hexagonal CuIn (space group P6/mmm, no. 191)
functional: LDA
density of states within about 0.2 eV of the Fermi energy: 0.340 states/eV per atom

monoclinic Al₄AsSbBi₂ (space group P2/m, no. 10), at 2 GPa
functional: r²SCAN
density of states within about 0.2 eV of the Fermi energy: 0.411 states/eV per atom